Task: estimate the r2SCAN+rVV10 result for the etch step (*Si)3Si• + NF3(g) → (*Si)3SiF + NF2(g) (the dangling bond taking F from NF3) on Si(111) with one F on each top Si atom (lateral cell area of 1.15 nm²).
Answer: length of the new Si-F bond in the product 1.60 Å

Q: What does r2SCAN+rVV10 give for the etch step (*O)3SiF + CH2F2(g) → (*O)2SiF2 + *OCH2F (CH2F2 breaking the Si-O back bond) on a-SiO₂ with 4.1 surface OH sites per nm² (site: Si, initial bonds: F 1.58 Å, O 1.60 Å, O 1.61 Å, O 1.63 Å, bond broken: 1.63 Å, cell area: 1.45 nm²) (remark: one patch of a glass that a learned potential made; one site of one small amorphous model; the reference surface relaxed to a lower form; the surface is metastable, as it has a lower form)?
A: The length of the new Si-F bond in the product is 1.58 Å and the length of the new O-C bond in the product is 1.39 Å.